CuMnOSe (P4/nmm) was studied in r²SCAN, where its maximum local spin magnetic moment μ_spin within a sphere equals 4.39 μ_B.
LiWF5 (C2/c) was studied in r2SCAN+U, where its maximum local spin magnetic moment μ_spin within a sphere equals 0.91 μ_B, its average spin splitting in the highest 1 eV of occupied states equals 0.006 eV, its average spin splitting in the lowest 1 eV of unoccupied states equals 0.036 eV and its energy change from the most favourable altermagnetic order to the most favourable competing order equals 0.0 meV per magnetic atom.
Within r²SCAN, Ta5W4Fe (P4/mmm) is found to have a maximum local spin magnetic moment μ_spin within a sphere of 1.75 μ_B.
Within r²SCAN, Sc4CoIr (C2/c) is found to have a maximum local spin magnetic moment μ_spin within a sphere of 0.50 μ_B.
Zn2Fe3RhO8 (R-3m) was studied in r2SCAN+U, where its maximum local spin magnetic moment μ_spin within a sphere equals 4.01 μ_B.
Within r²SCAN, YCr2Si2 (I4/mmm) is found to have a maximum local spin magnetic moment μ_spin within a sphere of 2.89 μ_B.
TiMnCoGa (Pmmm) was studied in r²SCAN, where its maximum local spin magnetic moment μ_spin within a sphere equals 2.75 μ_B.
Within r²SCAN, Sr2LuReO6 (P21/c) is found to have a maximum local spin magnetic moment μ_spin within a sphere of 0.87 μ_B and an energy change from the most favourable altermagnetic order to the most favourable competing order of -44 meV per magnetic atom.
Within r²SCAN, URhGa5 (P4/mmm) is found to have a maximum local spin magnetic moment μ_spin within a sphere of 2.21 μ_B.
Within r²SCAN, CaGeIrO5 (C2/c) is found to have a maximum local spin magnetic moment μ_spin within a sphere of 0.20 μ_B, an average spin splitting in the highest 1 eV of occupied states of 0.033 eV, an average spin splitting in the lowest 1 eV of unoccupied states of 0.016 eV and an energy change from the most favourable altermagnetic order to the most favourable competing order of -0.2 meV per magnetic atom.
Within r2SCAN+U, BiMn2PaO8 (I-4m2) is found to have a maximum local spin magnetic moment μ_spin within a sphere of 2.48 μ_B.
LaMn12 (I-4m2) was studied in r²SCAN, where its maximum local spin magnetic moment μ_spin within a sphere equals 3.81 μ_B and its energy change from the most favourable altermagnetic order to the most favourable competing order equals -17 meV per magnetic atom.